## interstitial Si atom in the vicinity of the SiO2/Si3N4 interface, 2.3 Å into the amorphous Si3N4 from interface 1, bonded to 2 N at charge +2, bonded to 1 N + 3 Si at charge -2, Fermi level at the VBM of amorphous Si3N4, against Si
r²SCAN results
remark: one site in one model; includes a wider rearrangement of the stack; the defect moves or rebonds away from this site; not converged with the cell's size; not checked against measurements
defect formation energy in charge state -2: 7.25 eV

## interstitial Na near the interface of amorphous Al2O3 on amorphous InGa3Zn2O8, 1.5 Å into the amorphous InGa3Zn2O8 from interface 2, bonded to 5 O + 1 Zn at charge +1
HISS results
remark: one site in one model; shallow levels aren't counted; includes a wider rearrangement of the stack; the defect moves or rebonds away from this site
stable charge q between the valence and conduction band edges of a-InGa3Zn2O8: 1 e

## amorphous ternary oxide containing indium and gallium in a mole ratio of 1 to 5, Ga atom (bonded to 4 O; 3.80 Å from the defect) at an O vacancy (charge 0; the missing O was bonded to 3 Ga; nearest metals Ga at 1.4 Å, Ga at 1.8 Å, Ga at 2.2 Å, Ga at 3.4 Å and Ga at 3.4 Å)
HSE06 on r2SCAN geometries results
remark: such values missed their lab check; a learned potential made the glass
⁷¹Ga quadrupolar coupling constant C_Q: 29.4 MHz

## clean Co(0001) single-crystal surface, ordered monolayer of the phosphonic acid C18H39O3P (R-PO(OH)2 → RPO3* + H2, R = octadecyl), 3.17 molecules/nm², 1 per cell
optB88-vdW on rev-vdW-DF2 geometries results
remark: not checked against measurements
average reaction energy per adsorbate (uncoated surface and gas as reference, negative = favourable): -3.37 eV

## product complex of the gas-phase silylation Rh(acac)(cod) + SiHCl3 → Rh(SiCl3)(cod) + Hacac, singlet; Hacac: acetylacetone (enol), acac: acetylacetonate, cod: 1,5-cyclooctadiene
PBE0-D3(BJ)//ωB97X-D3(BJ) results
remark: not checked against measurements
enthalpy change from the free reactants at 298 K: -24.3 kJ mol⁻¹

## free-standing ZrO2 slab (parent phase: polar orthorhombic Pca21, orientation: (001), cation layers: 6), polar along c, 1×2 in-plane supercell, 2 ion pairs adsorbed (OH⁻ on the positive side, H⁺ on the negative side), 2 substitutional samarium on zirconium sites and 1 oxygen vacancy per 53 Å² supercell, dopants in the cation plane nearest the positive polar surface
one-shot HSE06 on r2SCAN+rVV10 orbitals and geometries results
remark: not checked against measurements; includes a lasting rearrangement of the host
energy of solution of Sm from cubic bixbyite Sm2O3, releasing monoclinic ZrO2: -0.406 eV per Sm

## SiO2 on 4H-SiC(1-100), Si atom (bonded to 4 O at 1.59 to 1.77 Å; 3.9 Å from the defect's centre; 3.0 Å into the amorphous SiO2 from the interface) at an O vacancy (charge +2; 4.6 Å into the amorphous SiO2 from the interface) in a stack
PBEsol ΔSCF on HSE06 geometries results
remark: atoms' shifts narrowly missed their lab check; one small model of the interface; atoms move off their sites; the frozen core made Si's shifts 12% too large in test molecules
ΔE_B^final(Si 2p), screening term only, vs. the same atom without the defect: -0.20 eV

## tetragonal ordered Mg0.5Zn0.5Se [P-4m2], carbon at the selenium position (C_Se), ordered alloy
DD-RSH-CAM results
remark: this charge state isn't settled
shortest C–Se separation, defect charge +1: 1.95 angstrom
displacement of C from the lattice site in charge state +1: 1.34 angstrom
shortest C–Zn separation, defect charge 0: 2.10 angstrom
displacement of C from the lattice site in charge state 0: 0.16 angstrom
shortest C–Zn separation, defect charge -1: 2.00 angstrom
displacement of C from the lattice site in charge state -1: 0.06 angstrom

## pristine InAs (110) facet, surface In atom (bonded to 3 As, and to C of the adsorbate; 0.1 Å below the adsorbate-free surface's top heavy atom) beside the adsorbed product of the step InMe3 → InMe2* + Me*, adsorption density 0.64 nm⁻²
r2SCAN+rVV10 results
remark: the product may have lower forms
shortest In–As bond length: 2.64 angstrom
longest In–As bond length: 2.76 angstrom
In–C bond length to the adsorbate: 2.17 angstrom

## TiCl4* on Al3Ti(110) (Al-terminated) with 17.9 Ti per nm² pre-adsorbed, cell cross-section 1.4 nm^2
RPBE//rev-vdW-DF2 results
remark: the same calculation in rev-vdW-DF2 missed its lab check on clean surfaces; the surface itself rearranges; the program warned about an electronic state; it may split as it lands
ΔE_ads (negative for stable adsorption): -5.05 eV
E_ads − E_ads(clean surface), positive if weaker: -3.98 eV

## monoclinic hafnium oxide [P2_1/c], zirconium–silicon defect pair (Zr_Hf–Si_Hf), +1 charge state, S = 1/2, symmetry close to C1
DD-PBE0 on HSE06 geometries results
N↑ − N↓ summed over all Hf atoms: -0.02 electrons
N↑ − N↓ summed over all O atoms: 1.03 electrons
N↑ − N↓ summed over all Si atoms: -0.01 electrons
N↑ − N↓ summed over all Zr atoms: 0.00 electrons

## Al2O3 on Ga-terminated GaSb(001), O atom (bonded to 1 Al at 1.81 Å and 2 Ga at 1.89 to 1.95 Å; 0.5 Å into the amorphous Al2O3 from the interface) in a stack
r2SCAN ΔSCF on HSE06 geometries results
remark: atoms' shifts narrowly missed their lab check; one small model of the interface
O 1s chemical shift from the average binding energy in the bulk-like region of the amorphous Al2O3: -0.87 eV

## Ge(100)-(2×1), with one H on each dimer atom, N atom (in C4H12NSi; bonded to 2 C and Si) of the adsorbed product of the step Ge-H* + SiH2(NEt2)2 → Ge-SiH2(NEt2)* + HNEt2, coverage 0.78 per nm²
PBEsol ΔSCF on r2SCAN+rVV10 geometries results
remark: its lab check passed, but had no case like this; the product may have lower forms
N 1s BE (vs. E_vac of the adsorbate-free surface, one-point calibration to experiment): 402.96 eV

## amorphous ternary oxide containing indium and zinc in a mole ratio of 2 to 1, In atom (bonded to 5 O; 2.53 Å from the defect) at an O vacancy (charge +2; the missing O was bonded to 3 In; nearest metals In at 2.1 Å, In at 2.5 Å, In at 2.8 Å, Zn at 3.0 Å and Zn at 3.3 Å)
r²SCAN results
remark: not checked against measurements; a learned potential made the glass; includes a lasting rearrangement of the glass; without the cell's charged background, about 0.2 eV higher per unit of positive charge; with the core hole its sign may differ
In 1s BE shift (initial state only) vs. mean In BE of the defect-free film: 0.20 eV
In 1s binding energy shift in the initial-state approximation, relative to the same atom without the defect: 0.05 eV

## first intermediate in the aqueous cleavage of the Si-N bond of Si(NH2)(OH)2-N(SiH3)2 (a cluster model of silicon nitride) by HF with H3PO4, 3 further explicit waters, etchant at 1 mol/L, its parts already together, associative path; at this point: adduct
ωB97M-V/SMD//B3LYP-D4 results
Wiberg index of the scissile Si–N bond to the leaving group: 0.69
IAO-derived charge of the silicon center: 1.84 e
IAO atomic charge on the departing N atom: -1.34 e
Si-F WBO (newly formed bond): 0.44

## Ga2O3 in the amorphous phase, H atom (neighbours Ga at 1.64 Å (which has 5 O), Ga at 2.02 Å (5 O); nearest O at 2.30 and 2.35 Å) at interstitial H (charge -1; as H on metal; nearest metals Ga at 1.6 Å, Ga at 2.0 Å, Ga at 2.7 Å, Ga at 2.9 Å and Ga at 2.9 Å)
HSE06 on r2SCAN geometries results
remark: such values missed their lab check, which had only other elements; a learned potential made the glass; usually not the lowest form at this charge
C_Q (e²qQ/h) of ²H: 0.050 MHz
quadrupolar asymmetry parameter η_Q: 0.39